Simulation summary

[r²SCAN+rVV10] TlGaPaCl₆ (P3̄1c, trigonal): electrons per atom (filled shells, Pa 6d) = 2.1, electrons per atom (filled shells, Pa 5f) = 1.8, band centre from the valence band top (filled shells, Pa 5f) = -1.54 eV, electrons per atom (filled shells, Cl 3p) = 5.3, band centre from the valence band top (filled shells, Cl 3p) = -4.15 eV
[r2SCAN] BaPdAg (P-6m2): electrons per atom (filled shells, Ba 5p) = 6.0, band centre from the Fermi level (filled shells, Ba 5p) = -13.67 eV, electrons per atom (filled shells, Pd 4d) = 9.7, band centre from the Fermi level (filled shells, Pd 4d) = -2.11 eV, electrons per atom (filled shells, Ag 4d) = 9.9, band centre from the Fermi level (filled shells, Ag 4d) = -4.76 eV
[r²SCAN+U] CuCo₃(PO₄)₄ (Pm, monoclinic): electrons per atom (filled shells, Cu 3d) = 9.1, band centre from the valence band top (filled shells, Cu 3d) = -3.76 eV, electrons per atom (filled shells, Co 3d) = 6.8, band centre from the valence band top (filled shells, Co 3d) = -4.71 eV, electrons per atom (filled shells, P 3p) = 1.0, band centre from the valence band top (filled shells, P 3p) = -5.16 eV
[r2SCAN] TaCoSi (Pnma, orthorhombic): electrons per atom (filled shells, Ta 5d) = 4.2, band centre from the Fermi level (filled shells, Ta 5d) = -3.02 eV, electrons per atom (filled shells, Co 3d) = 8.0, band centre from the Fermi level (filled shells, Co 3d) = -2.18 eV, electrons per atom (filled shells, Si 3p) = 3.0, band centre from the Fermi level (filled shells, Si 3p) = -4.30 eV
[r2SCAN] Y₄ZnInAl₂ (R3̄m, rhombohedral): electrons per atom (filled shells, Y 4d) = 2.3, band centre from the Fermi level (filled shells, Y 4d) = -1.93 eV, electrons per atom (filled shells, Zn 3d) = 9.9, band centre from the Fermi level (filled shells, Zn 3d) = -7.28 eV, electrons per atom (filled shells, In 5s) = 1.1, band centre from the Fermi level (filled shells, In 5s) = -6.01 eV
[r2SCAN] CaRhGa (Pnma, orthorhombic): electrons per atom (filled shells, Rh 4d) = 8.6, band centre from the Fermi level (filled shells, Rh 4d) = -2.27 eV, electrons per atom (filled shells, Ga 4s) = 1.4, band centre from the Fermi level (filled shells, Ga 4s) = -6.61 eV, electrons per atom (filled shells, Ga 4p) = 2.4, band centre from the Fermi level (filled shells, Ga 4p) = -2.62 eV
[r2SCAN] Nb₃Cr₈Si₈ (Pnma, orthorhombic): electrons per atom (filled shells, Nb 4d) = 4.5, band centre from the Fermi level (filled shells, Nb 4d) = -2.89 eV, electrons per atom (filled shells, Cr 3d) = 5.2, band centre from the Fermi level (filled shells, Cr 3d) = -2.33 eV, electrons per atom (filled shells, Si 3p) = 2.8, band centre from the Fermi level (filled shells, Si 3p) = -4.01 eV
[r2SCAN] Na₂ZnF₅ (Immm, orthorhombic): electrons per atom (filled shells, Zn 3d) = 9.7, band centre from the Fermi level (filled shells, Zn 3d) = -4.70 eV, electrons per atom (filled shells, F 2p) = 5.7, band centre from the Fermi level (filled shells, F 2p) = -2.02 eV
[r²SCAN+U] MgCr₃(SO₄)₃(SeO₄)₃ (P1, triclinic): electrons per atom (filled shells, Cr 3d) = 4.0, band centre from the valence band top (filled shells, Cr 3d) = -2.58 eV, electrons per atom (filled shells, Se 4p) = 1.4, band centre from the valence band top (filled shells, Se 4p) = -6.10 eV, electrons per atom (filled shells, S 3p) = 1.2, band centre from the valence band top (filled shells, S 3p) = -6.73 eV
[r²SCAN+rVV10] CuC5N2H5I (P-1): electrons per atom (filled shells, Cu 3d) = 9.8, band centre from the valence band top (filled shells, Cu 3d) = -1.30 eV, electrons per atom (filled shells, C 2p) = 2.5, band centre from the valence band top (filled shells, C 2p) = -6.46 eV, electrons per atom (filled shells, N 2p) = 3.4, band centre from the valence band top (filled shells, N 2p) = -5.36 eV
[r2SCAN] Sr₂Pt₃ZnGe₄ (P4̄m2, tetragonal): electrons per atom (filled shells, Pt 5d) = 9.1, band centre from the Fermi level (filled shells, Pt 5d) = -3.72 eV, electrons per atom (filled shells, Zn 3d) = 10, band centre from the Fermi level (filled shells, Zn 3d) = -7.56 eV, electrons per atom (filled shells, Ge 4s) = 1.6, band centre from the Fermi level (filled shells, Ge 4s) = -8.87 eV
[r²SCAN+rVV10] PbCl2-type BaBrCl (Pnma): electrons per atom (filled shells, Ba 5p) = 6.0, band centre from the valence band top (filled shells, Ba 5p) = -10.83 eV, electrons per atom (filled shells, Br 4p) = 5.8, band centre from the valence band top (filled shells, Br 4p) = -0.95 eV, electrons per atom (filled shells, Cl 3p) = 5.8, band centre from the valence band top (filled shells, Cl 3p) = -1.20 eV
[r²SCAN+rVV10] BaLa₂Se₄ (Cmcm, orthorhombic): electrons per atom (filled shells, Ba 5p) = 6.0, band centre from the valence band top (filled shells, Ba 5p) = -12.17 eV, electrons per atom (filled shells, La 5d) = 1.8, electrons per atom (filled shells, La 4f) = 0.2, band centre from the valence band top (filled shells, La 4f) = -0.86 eV, electrons per atom (filled shells, Se 4p) = 4.9
[r2SCAN] ZrRh3In2 (Cmmm): electrons per atom (filled shells, In 5p) = 2.1, band centre from the Fermi level (filled shells, In 5p) = -3.91 eV
[r2SCAN] TlZnRhF₆ (Imma, orthorhombic): electrons per atom (filled shells, Tl 6s) = 1.9, band centre from the valence band top (filled shells, Tl 6s) = -3.47 eV, electrons per atom (filled shells, Tl 6p) = 0.3, band centre from the valence band top (filled shells, Tl 6p) = -4.05 eV, electrons per atom (filled shells, Zn 3d) = 9.9, band centre from the valence band top (filled shells, Zn 3d) = -4.20 eV
[r²SCAN+U] Ni2PtUO8 (Cmmm): electrons per atom (filled shells, U 5f) = 2.5, band centre from the Fermi level (filled shells, U 5f) = -2.50 eV, electrons per atom (filled shells, O 2p) = 4.7, band centre from the Fermi level (filled shells, O 2p) = -3.34 eV